DFT results

optPBE-vdW gives the (100) surface of MoTa$_3$ in Pmma (11.5 Å thin film) a DOS within ~0.2 eV of E$_F$ of 1.136 states/eV per atom.
PBEsol predicts that the (11$\bar{2}$0) surface of NSnTi$_2$ in R3m (4.6 Å thin film) has a DOS within ~0.2 eV of E$_F$ of 0.731 states/eV per atom.
mTASK predicts that the (11-20) surface of MoPd3 in R-3m (11.0 Å film) has a DOS within ~0.2 eV of E$_F$ of 0.851 states/eV per atom.
r2SCAN predicts that the (001) surface of InMgSr$_3$ in Cmcm (8.7 Å thin film) (remark: doubtful) has a DOS within ~0.2 eV of E$_F$ of 0.797 states/eV per atom.
v2-sregTM predicts that the (11$\bar{2}$0) surface of BPt$_2$Yb in P6$_2$22 (3.6 Å thin film) (remark: doubtful) has a DOS within ~0.2 eV of E$_F$ of 0.346 states/eV per atom.
HSE06 predicts that the (100) surface of BaIrRhSn$_2$ in I$\bar{4}$m2 (6.7 Å thin film) (remark: doubtful) has a DOS within ~0.2 eV of E$_F$ of 0.364 states/eV per atom.
MGGAC predicts that a two-dimensional (2D) nanosheet of Se$_6$TaTiZr in R3 (2 monolayers) has a DOS within ~0.2 eV of E$_F$ of 0.445 states/eV per atom.
PBEsol predicts that the (11$\bar{2}$0) surface of Au$_2$CuSr in R$\bar{3}$m (11.1 Å thin film) has a DOS within ~0.2 eV of E$_F$ of 0.320 states/eV per atom.
PBEsol predicts that Ni$_4$PdPt$_2$ in R3m has a DOS within ~0.2 eV of E$_F$ of 1.601 states/eV per atom, a spin polarisation of the electronic states near the Fermi level of -67.70 % and a maximum atom-resolved spin moment of 0.832 μB.
HSE06 gives the (100) surface of MoNb$_3$Ru$_2$ in Cmmm (8.9 Å thin film) a DOS within ~0.2 eV of E$_F$ of 0.589 states/eV per atom.
HSE06 predicts that CoNbRu in P6$_3$/mmc has a DOS within ~0.2 eV of E$_F$ of 0.489 states/eV per atom.
PBEsol predicts that the (11-20) surface of C40 TiSi2 in P6222 (3.9 Å film) has a DOS within ~0.2 eV of E$_F$ of 0.765 states/eV per atom.